DFT results

B3LYP-D4/C-PCM run on first intermediate in the aqueous cleavage of the Si-O bond of Si(OSiH3)2(CH3)-OSiH3 (a cluster model of a low-k organosilicate) by HF with H3PO4, 3 further explicit waters, etchant at 1 mol/L, its parts already together, associative path; at this point: adduct finished: Si-O bond distance (bond to the leaving group) = 1.789 Å, d(Si–F) of the new bond = 1.830 Å, entering group–reaction centre–leaving group bond angle = 175 °
GGA-PBEsol run on bare α-Al2O3(0001) slab, band of the torsion of CH3 bonded to Si (2 modes per cell) at the reacting site after the step SiMe3(NMe2) → SiMe3* + NMe2*, 1.4 nm² supercell (remark: not checked against measurements; the product may have lower forms; rough, from few k-points) finished: IR band intensity per simulation cell (sum over both field directions parallel to the surface) = 3.2 km/mol
r2SCAN+rVV10//rev-vdW-DF2 run on surface reaction MoBr4_ads + Si_ads → MoBr3_ads + SiBr_ads on Si-terminated tetragonal MoSi2(112) (remark: this method puts whole depositions too far uphill; the surface itself rearranges) finished: ΔE of reaction with adsorbates at infinite separation = -1.52 eV
r2SCAN meta-GGA run on Ti-site W in amorphous TiN, arithmetic mean over sites (remark: not checked against measurements; a learned potential made the glass; the electronic state varies in some hops; sites were chosen for an easy hop of the host's atom) finished: Em into a neighbouring V_Ti = 2.03 eV, activation energy of the vacancy hop relative to that of Ti itself (difference in barriers minus vacancy binding) = 0.54 eV
binary-encounter-Bethe (BEB) theory on Hartree-Fock orbitals with an ωB97M-V threshold run on gaseous MoCp, name: (cyclopentadienyl)molybdenum (remark: not checked against measurements; Hartree-Fock's electronic state may differ from DFT's) finished: σ_ion (total, electron impact, 50 eV) = 16.0 Å², σ_ion (total, electron impact, 70 eV) = 16.5 Å², σ_ion (total, electron impact, 100 eV) = 15.9 Å², σ_ion (total, electron impact, 200 eV) = 12.4 Å², σ_ion (total, electron impact, 500 eV) = 7.25 Å², σ_ion (total, electron impact, 1000 eV) = 4.39 Å²
HSE06 on r2SCAN geometries run on amorphous In-Ga-Zn-O (In:Ga:Zn = 5:1:3), Zn atom (with a share of the trapped electrons; neighbours O at 1.93, 2.13 and 2.35 Å; nearest metal In at 2.79 Å; 1.62 Å from the defect) at an O vacancy (charge 0; the missing O was bonded to 3 In and 1 Zn; nearest metals Zn at 1.6 Å, In at 2.0 Å, In at 2.2 Å, In at 2.4 Å and In at 3.6 Å) (remark: such values missed their lab check; a learned potential made the glass; it may ionize in a larger cell; the sign means little, as η is near 1) finished: ⁶⁷Zn quadrupole coupling constant (C_Q) = -28.6 MHz, EFG asymmetry parameter η = 0.91
ωB97M-V//ωB97X-D3(BJ) run on gas-phase OH elimination from GaH2(OH)⁻ yielding GaH2⁻ (remark: not checked against measurements) finished: D(0 K) = 3.49 eV
PBE0-D3(BJ) on r2SCAN+rVV10 geometries run on hydrogenated amorphous silicon carbon nitride (SiCN:H) with 39 at.% H (model composition Si36N22C28H54), one Ar atom, most stable location in one simulation box, center-to-nearest-atom distance in undisturbed glass: 2.86 Å, shortest contact: Ar···H 2.88 Å (remark: not checked against measurements; the glass is a bond-switching model) finished: incorporation energy relative to the isolated gas species (negative if bound) = -0.23 eV
RPBE//r2SCAN+rVV10 run on clean NiO(100), reaction Ni(hfac)* + Hhfac(g) → Ni(hfac)2* + H* (on O) at a top Ni atom (originally bonded to 5 O), surface unit cell of 1.38 nm² (remark: not checked against measurements; crowded by its periodic images) finished: energy change on ligand uptake = -0.11 eV
HSE06 hybrid DFT run on near-interfacial V_O defect containing 2 added F atoms, a-Al2O3 on a-InGaZnO4, 5.1 Å from interface 1 on the amorphous Al2O3 side (remark: one site in one model; a nearby site is lower; a lower state of another sort isn't counted; a lower structure may be missing; not checked against measurements) finished: passivation reaction energy at the midgap Fermi level of amorphous InGaZnO4, chemical potential set by F2 molecules (negative if exothermic) = -5.98 eV, ΔE for passivation by 2 HF with H2 released, negative if exothermic, EF at mid-gap of a-InGaZnO4 = -0.17 eV
r2SCAN ΔSCF on r2SCAN+rVV10 geometries run on Si(100)-(2×1), with one H on each dimer atom, Ga atom (in C2H6Ga; bonded to 2 C, and to Si of the surface) of the adsorbed product of the step Si-H* + GaMe3 → Si-GaMe2* + CH4, coverage 0.85 per nm² (remark: its lab check passed, but had no case like this; its calibration, in a metal, may not carry over; the product may have lower forms) finished: Ga 2p3/2 XPS peak position on a binding-energy scale zeroed at the adsorbate-free surface's vacuum level and calibrated with one measured line = 1121.81 eV
HSE06 on r2SCAN geometries run on amorphous InGaZnO4 with a low mass density of 5.53 g cm⁻³, 24 In atoms, no defects, quench #6 (remark: such values missed their lab check, which had only other elements; a learned potential made the glass) finished: average absolute nuclear quadrupole coupling constant C_Q of ¹¹⁵In across all sites = 208 MHz, ⟨abs(C_Q)⟩ of ¹¹⁵In over the 3 sites with 4 In–O bonds each = 178 MHz, ⟨abs(C_Q)⟩ of ¹¹⁵In over the 11 sites with 5 In–O bonds each = 221 MHz, ⟨abs(C_Q)⟩ of ¹¹⁵In over the 10 sites with 6 In–O bonds each = 203 MHz
r2SCAN+rVV10 run on butanal adsorbed on Mo(110), with half a layer of O in threefold hollows (2×1), coverage 0.89 per nm², intact finished: Bader charge on the adsorbate (net, positive for electron loss) = -0.71 e, change in work function on adsorption (ΔΦ) = -0.38 eV
RPBE//rev-vdW-DF2 run on the reaction SiCl3F* → SiCl3* + F* on Si-terminated PtSi(011) (axes b < a < c) (remark: the reactant is unbound in this method, so this means little) finished: activation energy from the adsorbed reactant = 1.10 eV
HSE06 hybrid DFT run on monoclinic Ga2O3, Ga monovacancy (V_Ga), 4-fold O-coordinated Ga site, mean distance 1.84 Å, total magnetic moment 2 μB for q = -1 and 1 μB for q = -2, metastable configuration for q = -2 (remark: one charge is never the lowest (negative U); the carrier changes its orbital on the way; from an extrapolated curve; such barriers missed their lab check, and real ones can be far lower) finished: ΔEb for electron capture, q = -1 (classical, from potential energy curves along the configuration coordinate) = 0.09 eV
harmonic transition-state theory on rev-vdW-DF2 run on conversion of surface-bound Sc(C5H5)2Cl and Al(CH3)2 into surface-bound Sc(C5H5)2 and Al(CH3)2Cl on the Al3Sc(111) slab with mixed Al/Sc termination (remark: this method missed its lab check on barriers; the saddle is only one stage's, and another may be higher; DFT didn't follow the whole path) finished: log10 of the forward rate constant in site⁻¹ s⁻¹ at 200 °C and unit coverages = 7.1, log10 of the forward rate constant in site⁻¹ s⁻¹ at 300 °C and unit coverages = 8.0, log10 of the forward rate constant in site⁻¹ s⁻¹ at 400 °C and unit coverages = 8.6, log10(k_rev/s⁻¹) at 300 °C, per site at unit coverages = 9.1
PW6B95-D3(BJ)//ωB97X-D3(BJ) run on gas-phase reaction Hf(MeCp)2(CH3)2 + SiH3OH → Hf(OSiH3)(MeCp)(CH3)2 + MeCpH, second reactant: a molecular model of a lone silanol, in its smallest model; surface modeled: silica; MeCpH: 1-methylcyclopentadiene (remark: not checked against measurements; part of the path wasn't followed, so the barrier may be higher) finished: H(TS) − H(separated reactants) at 298 K on the singlet (S = 0) surface = 67.7 kJ mol⁻¹
r2SCAN meta-GGA run on InAs (F-43m) with S on 3.7% of the As sites (6.6×10²⁰ cm⁻³), periodic array of neutral dopants, at the undoped r2SCAN+rVV10 lattice (remark: not checked against measurements; rough, as the carriers share unlike valleys) finished: mean lattice strain Δa/a on cell relaxation = 0.110 %, ratio of linear lattice strain to dopant concentration, ε/N = 1.67 Å^3, calculated band gap change due to dopant-induced lattice strain alone = -0.018 eV
LAK on r2SCAN geometries run on indium gallium oxide (amorphous, 1 In per 2 Ga), In atom (bonded to 5 O; 3.50 Å from the defect) at an O vacancy holding two H (charge +2; as one H on metal and a hydroxyl; the missing O was bonded to 1 In and 2 Ga; nearest metals Ga at 1.8 Å, In at 2.1 Å, Ga at 2.2 Å, In at 3.3 Å and Ga at 3.6 Å) (remark: such values missed their lab check, which had only other elements; a learned potential made the glass; the structure isn't a minimum in HSE06) finished: ¹¹⁵In nuclear quadrupole coupling constant (C_Q) = -155 MHz
harmonic transition-state theory on optB88-vdW//rev-vdW-DF2 run on CH3N(CH3)CH2CHN(CH2)CH3(a) → CH3N(CH3)CH2CN(CH2)CH3(a) + H(a) on the Si-terminated (111) face of NiSi2 (remark: the same calculation in rev-vdW-DF2 missed its lab check on barriers) finished: log10 k_fwd (s⁻¹) at 200 °C = 1.0, log10 k_fwd (s⁻¹) at 300 °C = 3.0, log10 k_fwd (s⁻¹) at 400 °C = 4.4, log10(k_rev/s⁻¹) at 300 °C, per site at unit coverages = 2.2
ωB97M-V//r2SCAN+rVV10 run on SiMe3(NHSiMe3) adsorbed on 4H-SiC(0001), with one H on each top Si atom, undissociated, 0.64 molecules/nm² (remark: not checked against measurements) finished: adsorption energy, negative when adsorption is favourable = -0.51 eV
PBEsol ΔSCF on r2SCAN geometries run on baddeleyite-type HfO2, Si atom occupying a Hf lattice site (Si_Hf), charge 0, atom: O with 1 Si at 1.71 Å and 3 Hf at 2.35 to 2.77 Å, 1.7 Å from the defect (remark: such values missed their lab check) finished: ΔEB(O 1s) relative to the same site in the perfect lattice = 0.29 eV, O 1s BE shift referenced to the mean over O sites in the pristine host = 0.53 eV
r2SCAN-D4/SMD//B3LYP-D4 with no outer waters run on aqueous half-reaction [CrO2F3]⁻ + H2O + 3 H⁺ + 3 e⁻ ⇌ [CrF3(OH)(H2O)2]⁻ (remark: the same calculation in ωB97M-V/SMD missed its lab check; the method's mean absolute error on like measurements is 0.26 V) finished: standard electrode potential relative to the standard hydrogen electrode (SHE) = 0.96 V
PBE0-D3(BJ) run on gas-phase reaction As(NMe2) → As + NMe2 (remark: not checked against measurements; a ground state's spin is unsure) finished: bond strength as the dissociation enthalpy at T = 298 K = 209.9 kJ mol⁻¹, entropy change of the reaction at 298 K and 1 bar = 142 J/(mol K)
DFT-LDA run on an α-In2Se3-type monolayer of In2S3 in its polar form, the polar form is taken with its fourfold metal below and sixfold above, doped by two symmetric gates, carriers at 300 K, atoms held fixed (remark: not checked against measurements; rough if the carriers fill a light pocket) finished: EF − EV at p = 10×10¹³ cm⁻² = -25 meV, EF − EV at p = 3×10¹³ cm⁻² = 19 meV, EF − EV at p = 1×10¹³ cm⁻² = 51 meV, μ − E_CBM at an areal electron density of 1×10¹³ cm⁻² = 91 meV, μ − E_CBM at an areal electron density of 3×10¹³ cm⁻² = 273 meV
transition-state theory on r2SCAN+rVV10 run on bare ruthenium(0001), butyltrihydroxysilane adsorbed, in-plane cell area 1.01 nm², pressure of the gas 10 Pa finished: lg θeq for molecular adsorption at 250 °C, with no reactions considered = 0.0
ωB97M-V//ωB97X-D3(BJ) run on oxidative addition CuI(g) + NH3(g) → CuH(NH2)I(g) (remark: this method missed its lab check on transition metals' reaction enthalpies; a species has a lower, rearranged form; a species is a high-lying triplet, not what would really form) finished: ΔH_rxn at 298 K = 223.7 kJ mol⁻¹, Gibbs free energy of reaction at 100 °C and 1 bar = 263.6 kJ mol⁻¹, Gibbs free energy of reaction at 200 °C and 1 bar = 274.2 kJ mol⁻¹, Gibbs free energy of reaction at 300 °C and 1 bar = 284.6 kJ mol⁻¹, Gibbs free energy of reaction at 400 °C and 1 bar = 294.7 kJ mol⁻¹
ωB97M-V//ωB97X-D3(BJ) run on gaseous FeF2(CO)4, name: tetracarbonyldifluoroiron (remark: a ground state's spin is unsure) finished: iron 3d content of the orbital vacated by vertical electron removal = 75 %, fluorine 2p content of the orbital vacated by vertical electron removal = 18 %, RMS radius of the vertically ionized orbital = 1.2 Å
RPBE//rev-vdW-DF2 run on Ti(CH3NCH2)(N(CH3)2) adsorbed on Si-terminated C54-TiSi2(111) (remark: the same calculation in rev-vdW-DF2 missed its lab check) finished: formation energy referenced to solid Ti and gas-phase CH4, NH3 and H2 = 3.91 eV
DFT-LDA run on rutile TiO2 supercell (16 formula units) containing 1 titanium vacancy and 4 F substituting for O, lowest-energy ordering found, stress-free lattice, symmetry P1, ideal rutile axes chosen so that a ≤ b, single domain, mechanically clamped response at 0 K (remark: the same calculation in r2SCAN+rVV10 missed its lab check; the cell is polar, so this may be a frozen ferroelectric's response; undoped rutile TiO2 comes out much too soft) finished: smallest principal static dielectric constant εs,min = 112, middle principal value of the diagonalised static permittivity tensor = 115, static dielectric constant εs (largest principal component) = 183
PBE0-D3(BJ) run on the gas-phase reaction Ag(hfac)(SMe2) → Ag(hfac) + Me2S, hfac: hexafluoroacetylacetonato finished: Ag-S bond length to the leaving ligand in the reactant = 2.383 Å, total Wiberg-Mayer bond order to the leaving ligand = 0.40, relaxed bond force constant k_relaxed for the bond that dissociates = 95 N/m, Bader charge of the leaving ligand in the reactant = 0.23 e, electronic dissociation energy with fragments kept at their geometries in the reactant = 138 kJ mol⁻¹
LAK on r2SCAN geometries run on amorphous In-Ga-Zn-O (In:Ga:Zn = 2:1:3), O atom (bonded to 4 In; 3.26 Å from the defect) at interstitial H (charge -1; as H on metal; nearest metals Zn at 1.7 Å, In at 2.0 Å, Zn at 3.0 Å, In at 3.0 Å and Zn at 3.5 Å) (remark: such values missed their lab check; a learned potential made the glass; usually not the lowest form at this charge; the sign means little, as η is near 1) finished: C_Q(¹⁷O) = -1.28 MHz